Simulation summary

## Sc in place of Al at the Al3Sc(111)/AlN(000-1) (wurtzite, N-terminated) coincidence interface, interface supercell with 4:13 surface cells, twist 13.9°, AlN strain components 3.2% and 3.2%, 1 antisite atom per 1.16 nm²
RPBE results
remark: not checked against measurements; an idealized interface, with no sites tried inside the AlN
segregation energy from a substitutional site in bulk Al3Sc (negative if bound) (most stable site): -1.37 eV